Simulation summary

Compound & Space group & System & Theory & K$_{0}$ [GPa] \\
\hline
Pd$_{6}$AuCu$_{2}$Sn$_{3}$ & #47 & - & PBEsol & 167 \\
ordered InP$_{0.5}$As$_{0.5}$ & #156 & - & LDA & 66 \\
CaAuLi3 & I4mm & - & MACE-MPA-0 (machine-learned potential) & 21 \\
W$_{2}$FePt$_{9}$ & #123 & - & PBEsol & 284 \\
Ca$_{2}$MgAsN & #123 & - & PBEsol & 72 \\
Sc4RuCo & I422 & at 4 GPa & PBEsol & 113 \\
MnZn & #123 & in the MnAl lattice & r2SCAN & 48 \\
CrAu3 & I4/mmm & - & LDA & 181 \\
Ta$_{2}$Nb$_{2}$MoP$_{5}$ & #187 & ordering with P-6m2 symmetry, 20% of pairs unlike & PET-OMAD-S (machine-learned potential) & 191 \\
YInMn$_{2}$O$_{7}$ & #74 & - & PET-OMat-S (machine-learned potential) & 173 \\
Fe$_{5}$Ni$_{6}$Ge & #71 & - & PET-OMat-S (machine-learned potential) & 161 \\
ordered TaNiAl$_{0.5}$In$_{0.5}$ & #115 & - & r2SCAN & 167 \\
V3MnGa2C2 & P-3m1 & P-3m1 order with 17% unlike pairs & PET-OMat-S (machine-learned potential) & 159 \\
Y$_{2}$Si$_{2}$S$_{7}$ & #12 & - & r2SCAN & 59 \\
Y$_{3}$TiN & #221 & - & PBEsol & 85 \\
ordered Sn$_{0.5}$Ge$_{0.5}$S & #123 & - & rVV10 & 58 \\
Hf$_{8}$Co$_{3}$Cu & #21 & - & PET-OMat-S (machine-learned potential) & 121 \\
TlSr2BiO5 & Immm & - & SevenNet-l3i5 (machine-learned potential) & 78 \\
MnFe$_{2}$PtPd$_{2}$ & #99 & - & MACE-MPA-0 (machine-learned potential) & 165 \\
NaCaP & #216 & - & PBEsol+D3 & 39 \\
VRuFeIn & #216 & - & HSE06 & 220 \\
Cd4STe3 & P3m1 & - & r2SCAN & 44 \\
rhombohedral CsRb3Gd4Se8 & R-3m, rhombohedral & - & r2SCAN & 38 \\
Pb4BiSbBr2 & P2/m & - & PET-OMat-S (machine-learned potential) & 31 \\